HSE06 run on near-interface Si_Ga in an a-SiO2/a-InGaZnO4 stack, 2.5 Å into the a-InGaZnO4 from interface 1 (remark: one site in one model; shallow levels aren't counted) finished: Fermi-level-independent charge state in the band gap of amorphous InGaZnO4 = 1 e
r²SCAN run on Ge substituting for Ga, with H added, near the a-Al2O3/a-InGaZnO4 interface, 2.2 Å into the a-InGaZnO4 from interface 1 (remark: one site in one model; shallow levels aren't counted) finished: Fermi-level-independent charge state in the band gap of amorphous InGaZnO4 = 2 e